- brookite titanium dioxide in #61: r²SCAN calculated band gap 2.68 eV; vs measured: band gap 3.2 eV (brookite)
- V5Zn2Al in I4/mmm: HSE calculated band gap 0.00 eV
- NaBaHgBi in F-43m: GGA-PBEsol calculated band gap 0.63 eV
- Zr3TiS8 in R-3m, at 1 GPa: HSE06+D3(BJ) calculated band gap 1.11 eV
- Ca2OS in I-42d: HSE calculated band gap 4.19 eV
- carbon ditelluride in #60, (001)-plane biaxial strain: -1.2%: DD-PBE0 calculated band gap 1.70 eV
- CsSrBi in P4/nmm: HSEsol calculated band gap 1.24 eV
- Ba2CdS3 in P-3m1: HSE calculated band gap 3.02 eV
- Cu3Ta in #187: HSE calculated band gap 0.00 eV
- HfMg4Sc6Zr in #139, (001)-plane biaxial strain: -2%: HSE calculated band gap 0.00 eV
- neptunium trichloride in #176: HSE calculated band gap 3.41 eV
- MgPb3S4 in #123, (001)-plane biaxial strain: +1%: HSE calculated band gap 0.86 eV
- CaCo5 in #191, under +3.6% shear between [11-20] and [1-100]: GGA-PBEsol calculated band gap 0.00 eV
- Zn8S5Se2Te in P3m1, +1.5% biaxial strain in the (0001) plane: TASK calculated band gap 1.68 eV
- NiPd2Fe in P4/mmm: r²SCAN calculated band gap 0.00 eV
- Na4CdAs2 in R-3m: HSE calculated band gap 1.03 eV
- Ag2CaLi2Sb2 in #166, using the Li2CaAg2As2 cell parameters: WC calculated band gap 0.00 eV
- F6Ge4O in #146: r²SCAN+rVV10 calculated band gap 4.18 eV
- CrNi9Sc2 in #123, under uniaxial strain of +0.5% in the [001] direction: r²SCAN calculated band gap 0.00 eV
- Ni5Zn in #189: HSE calculated band gap 0.00 eV
- AsB3N2 in #155: HSE calculated band gap 1.91 eV
- WMo2VSe8 in P3m1: r²SCAN+D3(BJ) (remark: doubtful: so small a gap may close between the k-points) calculated band gap 0.03 eV
- Al8Cu4Np in #139, (001)-plane biaxial strain: +1.5%: r²SCAN calculated band gap 0.00 eV
- hcp Co in P63/mmc: TM calculated band gap 0.00 eV; vs measured: band gap 0 eV (a metal, no gap)